Calculated properties

We ran r2SCAN on a neutral native boron interstitial (B_i) in Ga2AlB3As6 (Cm) (48-atom cell, from the pure elements) and found that its defect formation energy is 2.85 eV.